First-principles data

| compound | space group | system | functional | result |
|---|---|---|---|---|
| TaTiN2 | Cm | Imm2 order with 62% unlike pairs | DFT (r2SCAN) | density of states within about 0.4 eV of the Fermi level 0.566 states/eV per atom |
| Pb2MoO5 | C2/m | -1% uniaxial strain along [010] | DFT-LDA | hole mass (harmonic mean over directions) 1.792 m_e; energy relative to the unstrained cell 0.281 meV/atom; uniaxial stress, positive in tension -0.530 GPa |